DFT results

- Ac4N2O2BrCl (space group Cm): HSE12 (remark: doubtful: it includes the strain energy of another functional's geometry) energy of mixing from Ac2NOCl and Ac2NOBr in the P3m1 structure 3.382 meV/atom